Calculated properties

When NaRuO3 (R-3c) is calculated with MACE-MPA-0 (machine-learned potential) (remark: not the ground state), the formation energy per atom is -1.31 eV atom⁻¹.

We ran DFT (LDA) on orthorhombic MnNi₃Te₂Se₂ (Cmm2) (remark: doubtful: it includes the strain energy of another functional's geometry) and found that its formation energy per atom is -0.16 eV atom⁻¹.

We ran DFT (r2SCAN) on barite-type barium chromate and found that its formation energy per atom is -2.53 eV atom⁻¹. Measurements on BaCrO4 (Pnma) find a formation enthalpy of -1446 kJ/mol (298 K).

We ran mBEEF on tetragonal TiCoAl₂ (P4/mmm) and found that its formation energy per atom is -0.55 eV atom⁻¹.